{"formula": "O dangling bond (backed by one Si) with added H near the interface of SiO2 on Si0.75Ge0.25(110) strained to Si", "case": "5.8 angstroms inside the SiO₂ (amorphous) from interface 1", "xc": "DFT-r2SCAN", "remark": "one site in one model; a lower structure may be missing; the same calculation in HSE06 missed its lab check", "binding energy (positive if bound) relative to interstitial H 5.2 Å into the amorphous SiO2 (Fermi level at the VBM of Si0.75Ge0.25) [eV]": 3.32, "binding energy (positive if bound) relative to interstitial H 5.2 Å into the amorphous SiO2 (Fermi level at mid-gap of Si0.75Ge0.25) [eV]": 3.32, "binding energy (positive if bound) relative to interstitial H 5.2 Å into the amorphous SiO2 (Fermi level at the CBM of Si0.75Ge0.25) [eV]": 3.32}